Task: estimate the MACE-MPA-0 (machine-learned potential) result for GdSnO (space group P4/nmm, #129).
Answer: volume 21 Å3/atom

Q: What does r2SCAN give for Y2AuGe (space group Amm2, #38)?
A: The enthalpy of formation is -1.0 eV per atom.

Task: estimate the mBEEF result for Pb3S2Br2 (space group C2/m, #12).
Answer: harmonic mean of the directional hole effective masses 0.433 mₑ

Task: estimate the PBEsol+DMFT result for FeMn4 (space group I4/m) (at 8 GPa).
Answer: maximum dynamically screened moment of a d shell in the paramagnetic state 0.571 Bohr magnetons, max. d-shell μ_inst 2.092 Bohr magnetons and m*/m_band 1.734

Q: What does r2SCAN+D3(BJ) give for K2NaIrH6 (space group Fm-3m, #225)?
A: The static εr is 7.

Q: What does r2SCAN give for Ga5N4P (space group Imm2, #44)?
A: The mass density is 5.633 g/cc, the average distance from each atom to its closest neighbor is 1.989 angstrom, the cell length a is 3.311 angstrom, the b is 16.68 angstrom, the unit-cell parameter c is 4.649 angstrom and the mean distance between the phosphorus site and the 4 closest atoms is 2.261 angstrom.

Q: What does LDA give for PtNi2Pb (space group I-4m2, #119)?
A: The enthalpy of formation is 0.1 eV per atom.

Q: What does HISS give for LaAlSe2 (space group Pmn2_1, #31) (remark: without LO-TO splitting)?
A: The highest optical phonon frequency at Γ is 362 1/cm.

Task: estimate the MACE-MPA-0 (machine-learned potential) result for Ca3Mg3Ge2O2 (space group Fmm2, #42).
Answer: Debye temperature (elastic) 390.0 K

Q: What does MS0 give for MgScIrSn (space group F-43m, #216)?
A: The enthalpy of formation is -0.6 eV per atom.

Q: What does PBEsol give for GaAl4N2Sb3 (space group I-4m2, #119)?
A: The electronic density of states near the Fermi level (within about 0.2 eV) is 0.398 states/eV per atom.

Task: estimate the HSE06 result for ordered Cd0.5Mg0.5O (space group P6_3/mmc, #194).
Answer: theoretical bandgap energy 0.6 eV

Task: estimate the HSE06 result for HfFeGa5 (space group P4/mmm, #123).
Answer: volume 16 Å3/atom

Q: What does r2SCAN give for SrYAuS3 (space group Cmcm)?
A: The volume is 23 Å3/atom.

Task: estimate the HSE06 result for ordered HgBe2S1.5Se1.5 (space group P3m1, #156).
Answer: volume 19 Å3/atom

Q: What does HSE06 give for TaTiPd4Zn2 (space group Cmmm)?
A: The incompressibility is 174 GPa.